Calculated properties

tetragonal Ga4Ni3Na8 in No. 129
functional: r2SCAN+rVV10
net spin moment: 0.00 μ_B/atom